Simulation summary

When HgTl2SiSe4 (I-42m, no. 121) (P = 0.5 GPa) is calculated with HSE06 hybrid DFT, the computed Eg^dir is 1.416 eV.

When AlB2P3 (P3m1, no. 156) (P = 12 GPa) is calculated with PBE0-1/3 (remark: doubtful: the step to a band edge, which was taken from another method's bands, may not hold here), the computed Eg^dir is 3.227 eV.

We ran GLLB-SC on chalcopyrite AlGaN2 (+2.4% (100) biaxial strain, out-of-plane dimension fixed) and found that its computed Eg^dir is 4.117 eV.

When BaRbSb (P4/nmm, no. 129) is calculated with DD-r²SCANH, the computed Eg^dir is 2.042 eV.

We ran HSE06 hybrid DFT on HfZn2O4 (C2/m, no. 12) and found that its computed Eg^dir is 4.582 eV.

We ran SCAN0 on SnSr2O2SeS (Cm, no. 8) and found that its computed Eg^dir is 4.121 eV.

We ran B3PW91 on CS2 (Cmce) (at 1.5 GPa) and found that its computed Eg^dir is 3.980 eV.

We ran GW (G0W0@HSE06) on Al3GaN2P2 (Pm, no. 6) (uniaxially strained by +3% along [001]) and found that its computed Eg^dir is 2.038 eV.